1. sapphire (Al2O3), Na_Al, charge 0, spin 1, about C1 symmetry, nucleus: Na with 6 O at 2.04 to 2.24 Å, part of the defect, 2.1 Å from the atom with the most spin: HSE06 (remark: the isotropic part lacks core polarization) ²³Na isotropic hyperfine coupling constant 7.52 MHz, axial component (A∥ − A_iso)/2 of the sodium-23 hyperfine tensor -3.48 MHz